Calculated properties

[GGA-PBEsol] cubic Fe (#225): Hill-averaged Poisson ratio = 0.252, polycrystalline P-wave velocity = 7.811 km s⁻¹, transverse wave speed c_T in a polycrystalline solid = 4.499 km s⁻¹, Debye temperature from elastic wave velocities = 694.0 K [experiment: Fe (Im-3m): Poisson's ratio 0.28 (welded), longitudinal speed of sound 5960 m/s (298 K, Armco iron); Fe (cubic): transverse speed of sound 3.23 km/s (0 K); Fe (phase not stated): Debye temperature 467 K (calorimetric, approximate high-temperature limit)]
[PET-MAD-S 1.6 (machine-learned potential)] tetragonal IrPt (#141), (001) slab, 15.5 Å film: surface energy per unit area = 2.47 J m-2
[r²SCAN] LaRhAsF (P4/nmm), (101) surface, 10.9 Å film: average DOS within approximately ±0.2 eV of the Fermi level = 0.327 states/eV per atom
[GGA-PBEsol] cubic CaLaAuCu (#216), neutral antisite Au on the La sublattice, 32-atom cell: average DOS within approximately ±0.4 eV of the Fermi level = 0.659 states/eV per atom
[r²SCAN] Hg5ZnS6 (P3m1), Cd substituting for Hg (site 2 of 5), 1 in 20: ΔE_sub = -1.19 eV
[GGA-PBEsol] Fe3Ni13 (P-6m2), Pd substituting for Ni (next to 12 Ni), 1 in 39: ΔE_sub = 0.19 eV
[HSE] tetragonal YGe (#141), (001) slab, 10.6 Å film: electron work function = 2.53 eV
[r²SCAN+rVV10] rhombohedral TlInZrBr6 (#146): calculated VBM–CBM gap = 2.49 eV